* Ti5Mn3In [Imm2]: MACE-MPA-0 (machine-learned potential) (remark: doubtful: the cell and its end members may not have kept one structure) energy of mixing from Ti8In and Mn8In in the I4/mmm structure -182.6 meV/atom